Simulation summary

Compound; Space group; Case; Functional; Remark; Result
Mo; Im-3m, #229; N-P pair (interstitial N and P on Mo's site), 108-atom host supercell; r2SCAN; "not checked against measurements; the interaction reaches far, so further shells and periodic images may matter; only an order of magnitude, with no vibrational entropy"; "log₁₀ K_pair at 100 °C (dilute-limit equilibrium ratio of pair concentration to the product of isolated-solute concentrations, all per host atom) 9.8; log₁₀ K_pair at 400 °C (dilute-limit equilibrium ratio of pair concentration to the product of isolated-solute concentrations, all per host atom) 5.6"
amorphous oxide of In and Zn in the atomic ratio 1:5; -; "O atom (bonded to 2 In and 3 Zn; 3.92 Å from the defect) at interstitial H (charge +1; as a hydroxyl; nearest metals Zn at 2.3 Å, Zn at 2.4 Å, In at 2.5 Å, In at 2.7 Å and Zn at 2.9 Å)"; HSE06 on r2SCAN geometries; "such values missed their lab check; a learned potential made the glass; the sign means little, as η is near 1"; C_Q (e²qQ/h) of ¹⁷O 1.06 MHz
the reaction Al(CH3)2Cl* → Al(CH3)Cl* + CH3* on Al/Sc-terminated Al3Sc(111) precovered with 5.2 I per nm²; -; 1.16 nm² cell; optB88-vdW//rev-vdW-DF2; "the same calculation in rev-vdW-DF2 missed its lab check on clean surfaces' barriers; the layer rearranges into a higher form than its reference, and a lower one may exist"; "transition-state energy relative to the adsorbed reactant 0.86 eV; transition-state destabilisation relative to the clean surface, both energies referenced to the gas (positive = less stable) 0.82 eV"
alpha-Al2O3; -; Si at the Al position adjacent to Zn at the Al position (Si_Al–Zn_Al), charge +1, spin 1/2, about C1 symmetry, nucleus: O with 3 Al at 1.86 to 1.95 Å and 1 Zn at 2.07 Å, with the most spin; PBEsol on HSE06 geometries; -; "¹⁷O isotropic hyperfine coupling constant -16.1 MHz; ¹⁷O anisotropic HFCC A_aniso (A∥ = A_iso + 2A_aniso) -26.5 MHz; ¹⁷O NQCC -2.62 MHz; Voronoi spin population of the atom 0.165 electrons"
dissociation of Si3H8* into SiH3SiH2SiH2* and H* on the Si-terminated (112) surface of tetragonal WSi2 precovered with 9.6 Si/nm²; -; A = 1.24 nm²; rev-vdW-DF2; this method missed its lab check on clean surfaces' barriers; "transition-state energy relative to the adsorbed reactant 0.39 eV; ETS − E(gas-phase reactant) -0.40 eV; transition-state destabilisation relative to the clean surface, both energies referenced to the gas (positive = less stable) -0.12 eV"
am-Ga2O3; -; "Ga atom (neighbours O at 1.86, 1.91, 1.91 and 1.92 Å; nearest metal Ga at 2.82 Å; 1.78 Å from the defect) at an O vacancy with one H 2.9 Å away (charge 0; as H on metal; the missing O was bonded to 3 Ga; the metals nearest to the vacant site are Ga at 1.4 Å, Ga at 1.8 Å, Ga at 2.6 Å, Ga at 3.4 Å and Ga at 3.5 Å)"; HSE06 on r2SCAN geometries; "not checked against measurements; a learned potential made the glass; this method's Ga and In couplings were 30 to 70% too small in two measured radicals; the isotropic part lacks core polarization; this form is never the stable one in HSE06"; "A_iso(⁶⁹Ga) 344 MHz; ⁶⁹Ga principal HFCC (smallest in magnitude) 312 MHz; principal value of A(⁶⁹Ga) with the second-largest magnitude 319 MHz; principal ⁶⁹Ga hyperfine coupling constant of largest magnitude 402 MHz"
amorphous oxide of Ga and Zn in the atomic ratio 5:1; -; Zn atom (bonded to 4 O at 1.91 to 2.05 Å), defect-free quenched configuration #6; r2SCAN; "such values missed their lab check; a learned potential made the glass"; "⁶⁷Zn quadrupolar coupling constant C_Q 20.4 MHz; quadrupolar asymmetry parameter ηQ 0.67"
low-cristobalite SiO2(101) (single-silanol coverage: 4.9 nm⁻²); -; "band of the rock of CH3 bonded to C (mixed with the C-C stretch of CH3 bonded to C; the 3rd highest in wavenumber of 5 such; 4 modes per cell) at the reacting site after the step O-SiMe3* + [AlMe2(OiPr)]2 → O-Al2Me3(OiPr)2* + SiMe4 (earlier: SiMe3(NMe2) binds at O-H and loses NMe2 as HNMe2), simulation cell of 1.6 nm²"; r2SCAN+rVV10; "such values missed their lab check in r2SCAN+rVV10; the product may have lower forms"; "intensity-weighted centroid of the harmonic frequencies 934 cm⁻¹; harmonic vibrational frequency upon H-to-D isotopic substitution 714 cm⁻¹"
clean monoclinic HfO2(-111) slab; -; "surface O atom (bonded to 2 Hf, and to C of the adsorbate; level with the adsorbate-free surface's top heavy atom) beside intact adsorbed CF3COOH, surface concentration Γ = 0.76 nm⁻²"; r2SCAN+rVV10; "at best metastable, as a reacted form is lower; a bond of the surface opens"; "shortest O–Hf bond 2.15 Å; max. O-Hf bond distance 2.19 Å; length of the O-C bond to the adsorbed species 1.40 Å"
amorphous oxide of In and Ga in the atomic ratio 1:2; -; "H atom (neighbours Ga at 1.55 Å (which has 3 O); nearest O at 2.48 and 2.69 Å) at an O vacancy holding two H (charge 0; as two H on metals; the missing O was bonded to 3 Ga; nearest metals Ga at 1.9 Å, Ga at 2.3 Å, Ga at 2.7 Å, Ga at 3.0 Å and Ga at 3.3 Å)"; r2SCAN; "such values missed their lab check, which had only other elements; a learned potential made the glass; includes a lasting rearrangement of the glass"; "²H quadrupole coupling constant C_Q 0.079 MHz; quadrupolar asymmetry parameter ηQ 0.05"
InGaZnO4 (amorphous, surface OH: 6.9 nm⁻²); -; gain peak (mostly the antisymmetric C-H stretch of CH3 bonded to C) in the infrared difference spectrum (after less before, reacting groups only, field normal to the surface, 20 cm-1 line width) of the step O-H* + Si(OEt)4 → O-Si(OEt)3* + EtOH, simulation cell of 1.2 nm²; r2SCAN+rVV10; "such values missed their lab check in r2SCAN+rVV10; one small patch, and a learned potential made the glass; the product may have lower forms"; harmonic vibrational frequency 3095 cm⁻¹
S at the Si site with added H near the interface of a HfO2/SiO2 bilayer on Si0.75Ge0.25(001) strained to match Si; -; distance into Si0.75Ge0.25 from interface 1: 2.5 Å (upper (001) face of Si0.75Ge0.25, SiO2 overlayer); HSE06; "one site in one model; this method missed its lab check"; 29Si isotropic hyperfine interaction at the main spin-bearing atom, charge state 0 -367.4 MHz
Ni2Si (nickel silicide); Pnma, #62; dissolved Rh, element-rich limits at μi = μi(pure element) or where a vacancy formation energy reaches zero, other compounds neglected; optB86b-vdW on r2SCAN geometries; not checked against measurements; "equilibrium activation energy for diffusion by the interstitial mechanism, relative to its most stable site (Ni-rich limit) 4.39 eV; equilibrium activation energy for diffusion by the interstitial mechanism, relative to its most stable site (Si-rich limit) 5.20 eV"
the aqueous cleavage of the Ge-Ge bond of GeH(OH)2-GeH3 (a cluster model of germanium) by acid hydrolysis with H3O⁺; -; 3 further explicit waters, etchant at 1 mol/L, direct path with no adduct; ωB97M-V/SMD//B3LYP-D4; "this method missed its lab check; probably too high, as the hydronium must stay beside the bond; ωB97M-V's barriers for Ge and SiGe are far above those from measured etch rates"; "activation free energy at 25 °C (largest rise from the reactants or any earlier minimum) 193.4 kJ/mol; log10 k (Eyring, per bond, k in s⁻¹, 25 °C, 1 M etchant) -21.1; log10 of the dilute-limit bimolecular TST rate constant per bond in M⁻¹ s⁻¹ at 25 °C -21.1"
amorphous Ga-Zn oxide (Ga:Zn = 2:1); -; "Ga atom (bonded to 5 O; 3.66 Å from the defect) at interstitial H (charge -1; as H on metal; nearest metals Ga at 1.6 Å, Ga at 2.0 Å, Ga at 2.5 Å, Ga at 3.1 Å and Zn at 3.4 Å)"; HSE06 on r2SCAN geometries; "such values missed their lab check; a learned potential made the glass; usually not the lowest form at this charge; the sign means little, as η is near 1"; ⁷¹Ga quadrupolar coupling constant C_Q -18.3 MHz
bare Ti(0001); -; "N atom (in C5H14NSi; bonded to 2 C and Si, and to Ti of the surface) of reacted SiMe3(NMe2) (split into C5H14NSi (on Ti) and H (on Ti)), coverage 0.84 per nm²"; r2SCAN ΔSCF on r2SCAN+rVV10 geometries; "not checked against measurements; other products may be lower"; "core-level N 1s binding-energy shift (relative to N bonded to 2 C and Si in gaseous SiMe3(NMe2), after adding the adsorbate-free surface's work function) 0.26 eV; initial-state N 1s CLS (ref.: N bonded to 2 C and Si in gas-phase DMATMS, work function Φ of the adsorbate-free surface added) 2.94 eV; N 1s XPS shift, final-state part (ref. N bonded to 2 C and 1 Si in SiMe3(NMe2) gas, Φ of adsorbate-free surface added) -2.68 eV"
the reaction Hf(HBr)N* → HfN* + HBr* on Hf/N-terminated HfN(100); -; -; optB88-vdW//rev-vdW-DF2; "the same calculation in rev-vdW-DF2 missed its lab check; freeing the products takes more than this barrier; a reactant or product has no intact minimum; further bonds break past the saddle"; transition-state energy relative to the adsorbed reactant 0.21 eV
ordered Mg0.25Zn0.75Se; P-43m, #215; Ge at the Zn position (Ge_Zn), chemically ordered alloy; DD-RSH-CAM; -; "maximum stable charge state 2 e; q_min (lowest stable charge state) 0.00 e"
a shorted capacitor of wurtzite Al0.67Sc0.33N (0001) between Ru(0001) electrodes; -; 8 cation planes thick, ordered alloy with zigzag chains of the rarer cation, hcp Ru strained to fit the film, abrupt single-domain model, with 2/3 N added for each outermost cation at its top interface; PBEsol with a finer k-mesh on r2SCAN+rVV10 geometries; not checked against measurements; energy difference between polarization states (up minus down) -1.89 J m⁻²
reaction Co(tmeda)Cl* → CoCl* + tmeda* on Co/Si-terminated CoSi2(110); -; tmeda: tetramethylethylenediamine; RPBE//rev-vdW-DF2; DFT didn't follow the whole path; transition-state energy relative to the adsorbed reactant 0.87 eV
protonolysis reaction Ti(OH)2Br2(g) + H2O(g) → Ti(OH)3Br(g) + HBr(g); -; -; ωB97X-D3(BJ); -; "singlet TS entropy relative to isolated reactants (T = 298 K, p = 1 bar) -148.2 J/(mol K); ΔZPVE from the separated reactants to the singlet TS -5.3 kJ/mol"
bixbyite In2O3; Ia-3; Bi on In's site, C2-symmetric In site, charge +2, no free-carrier scattering, 1e20 defects/cm³; HSE06 (partly with r2SCAN force constants) + T-matrix and Boltzmann transport; "the same calculation in r2SCAN missed its lab check on dopants that give free carriers; the defect's scattering is probably a little low"; lattice thermal conductivity at 300 K with defect scattering from force-constant changes only 12.2 W m⁻¹ K⁻¹
SiC; P63mc, #186; Cu on Si's site at the C core of the Frank partial of vacancy type, 4H polytype, b = 1/4[0001], line direction ⟨11-20⟩, fault plane (0001), lowest-energy core found, one defect every 12.3 Å along the line; r2SCAN; -; "nearest-neighbor distance of Cu at the dislocation core, charge state -1 2.02 Å; net atomic charge of Cu at the dislocation core from Löwdin population analysis, charge state -1 1.01 e; lowest-energy site to core center distance (q = -1) 0.8 Å; excess Voronoi volume, in the undecorated dislocation core, of the lowest-energy site for defect charge -1 -1.9 %"
aluminum (111) surface with a quarter of its top-layer atoms replaced by ruthenium; -; -; r2SCAN+rVV10; the added element's arrangement is assumed; d-band center of surface-layer Ru relative to the Fermi level -1.17 eV